monoclinic InSb3S6 in #11 by DFT-LDA (remark: doubtful: it includes the strain energy of another functional's geometry) → energy of formation -0.31 eV/atom